Task: estimate the HSE06 result for the (100) surface of V2MoO6 in P42/mnm (9.3 Å film) (remark: doubtful).
Answer: CBM depth below vacuum 5.47 eV

Q: What does vdW-DF-C09 give for the (101) facet of ReCr$_{2}$O$_{6}$ in P4$_{2}$/mnm, #136 (8.0 Å thick film)?
A: The CBM depth below vacuum is 4.24 eV.

Q: What does r2SCAN give for the (010) surface of Cs2TlSb in Imm2 (9.4 Å film)?
A: The CBM depth below vacuum is 1.84 eV.

Task: estimate the HSE06 result for the (001) surface of CdSe in P42/mnm (10.8 Å film).
Answer: CBM depth below vacuum 4.07 eV
As measured, CdSe (wurtzite, P63mc) has an electron affinity of 4.95 eV (300 K).

Task: estimate the HSE12 result for the (010) facet of Cs$_{2}$CaCd$_{2}$S$_{4}$ in C2/m, #12 (6.3 Å thick film) (remark: doubtful: the cell's symmetry or starting geometry may have kept it from a lower structure).
Answer: CBM depth below vacuum 2.21 eV

Task: estimate the SOGGA result for the (110) facet of BiGaSe$_{3}$ in P2$_{1}$/m, #11 (13.9 Å thick film).
Answer: CBM depth below vacuum 4.59 eV

Task: estimate the r2SCAN+rVV10 result for the (11$\bar{2}$0) facet of Rb$_{2}$LiCoCl$_{6}$ in P$\bar{3}$m1, #164 (13.7 Å thick film).
Answer: CBM depth below vacuum 5.02 eV

Q: What does HSE06 give for the (110) facet of Sr$_{2}$SnO$_{4}$ in Cmce, #64 (7.8 Å thick film)?
A: The CBM depth below vacuum is 1.94 eV.

Task: estimate the PBEsol result for the (100) facet of RbO$_{4}$Br in Pnma, #62 (14.1 Å thick film).
Answer: CBM depth below vacuum 3.66 eV

Q: What does HISS give for the (110) facet of Sr$_{2}$ZnPAs in Cmc2$_{1}$, #36 (16.3 Å thick film)?
A: The CBM depth below vacuum is 1.63 eV.

Q: What does MS0 give for the (010) facet of BaV$_{2}$O$_{6}$ in C2/m, #12 (3.7 Å thick film)?
A: The CBM depth below vacuum is 4.07 eV.

Task: estimate the HISS result for the (110) facet of GeSi$_{2}$ in I4$_{1}$/amd, #141 (film thickness: 6.9 Å, termination: H).
Answer: CBM depth below vacuum 3.19 eV

Q: What does PBEsol+D3(BJ) give for the (110) facet of Hg$_{2}$SSe in I$\bar{4}$2d, #122 (8.5 Å thick film)?
A: The CBM depth below vacuum is 4.79 eV.

Q: What does r2SCAN give for the (110) facet of HgZnS$_{2}$ in Pmn2$_{1}$, #31 (10.6 Å thick film)?
A: The CBM depth below vacuum is 4.91 eV.

Task: estimate the HSE06 result for the (110) facet of Zn$_{2}$OS in I$\bar{4}$2d, #122 (8.7 Å thick film).
Answer: CBM depth below vacuum 3.74 eV

Q: What does PBEsol give for the (11$\bar{2}$0) facet of Hf$_{2}$CN$_{4}$ in P$\bar{3}$m1, #164 (7.0 Å thick film)?
A: The CBM depth below vacuum is 2.97 eV.